Simulation summary

Within ωB97M-V//ωB97X-D3(BJ), the gas-phase dissociation AlCl2⁻ → AlCl⁻ + Cl (remark: not checked against measurements) is found to have a dissociation energy at 0 K of 5.26 eV.
Within ωB97M-V//ωB97X-D3(BJ), the gas-phase dissociation P(tBu)Cl2⁻ → P(tBu)Cl⁻ + Cl (remark: not checked against measurements) is found to have a dissociation energy at 0 K of 2.97 eV.
Within ωB97M-V//ωB97X-D3(BJ), the gas-phase dissociation Zn(OH)(acac)⁻ → Zn(acac) + OH⁻ (acac: acetylacetonato) (remark: not checked against measurements) is found to have a dissociation energy at 0 K of 2.83 eV.
the gas-phase dissociation FeH(CO)4⁻ → FeH(CO)3⁻ + CO was studied in ωB97M-V//ωB97X-D3(BJ) (remark: not checked against measurements; the double hybrid and the other functionals disagree; a ground state's spin is unsure), where its dissociation energy at 0 K equals 1.88 eV.
Within ωB97M-V//ωB97X-D3(BJ), In(NH₂)⁺(g) → In(g) + NH₂⁺(g) (remark: not checked against measurements) is found to have a dissociation energy at 0 K of 6.24 eV.
Within ωB97M-V//ωB97X-D3(BJ), gas-phase elimination of an atomic chlorine anion from SiH₂FCl⁻ to leave SiH₂F (remark: not checked against measurements; the ion is at best metastable) is found to have a dissociation energy at 0 K of 1.15 eV.
Within ωB97M-V//ωB97X-D3(BJ), the gas-phase dissociation RuF(CO)⁺ → RuF⁺ + CO (remark: not checked against measurements; a ground state's spin is unsure) is found to have a dissociation energy at 0 K of 1.42 eV.
Within ωB97M-V//ωB97X-D3(BJ), gas-phase elimination of an atomic chlorine anion from HfCl₂(NH₂)₂⁻ to leave HfCl(NH₂)₂ (remark: not checked against measurements) is found to have a dissociation energy at 0 K of 2.02 eV.
Within ωB97M-V//ωB97X-D3(BJ), the gas-phase dissociation GaMe(NMe2)2⁺ → GaMe(NMe2)⁺ + NMe2 (remark: not checked against measurements) is found to have a dissociation energy at 0 K of 1.99 eV.
the gas-phase dissociation n-C3F7OCH3⁺ (in loosely held pieces) → CH3OCF2CFCF3⁺ (rearranged) + F (parent molecule: heptafluoropropyl methyl ether) was studied in ωB97M-V//ωB97X-D3(BJ) (remark: not checked against measurements), where its dissociation energy at 0 K equals 1.58 eV.
the gas-phase dissociation C3H6⁺ → allyl⁺ + H (parent molecule: propene, allyl: allyl radical) was studied in ωB97M-V//ωB97X-D3(BJ) (remark: not checked against measurements), where its dissociation energy at 0 K equals 2.27 eV.
Within ωB97M-V//ωB97X-D3(BJ), the gas-phase dissociation HfCp2F⁻ → HfCpF⁻ + Cp (remark: not checked against measurements) is found to have a dissociation energy at 0 K of 4.06 eV.
the gas-phase dissociation HfCp2Me2⁺ → HfCp2Me⁺ + CH3 was studied in ωB97M-V//ωB97X-D3(BJ) (remark: not checked against measurements), where its dissociation energy at 0 K equals 0.67 eV.
the gas-phase dissociation Nb(O)Me⁺ → NbO + CH3⁺ was studied in ωB97M-V//ωB97X-D3(BJ) (remark: not checked against measurements), where its dissociation energy at 0 K equals 5.13 eV.
the gas-phase dissociation TeBr(NH2)⁻ → TeBr⁻ + NH2 was studied in ωB97M-V//ωB97X-D3(BJ) (remark: not checked against measurements), where its dissociation energy at 0 K equals 1.53 eV.
Within ωB97M-V//ωB97X-D3(BJ), the gas-phase dissociation NHtBu⁺ (rearranged) → (CH3)2CNH + CH3⁺ (parent molecule: tert-butylaminyl radical) (remark: not checked against measurements) is found to have a dissociation energy at 0 K of 5.41 eV.